formula  system  theory  RMS orbital radius r_rms of the additional electron in the rearranged negative ion [Å]
gaseous Ru(allyl)I(CO)3  name: (allyl)tricarbonyliodoruthenium  ωB97M-V//ωB97X-D3(BJ)  2.1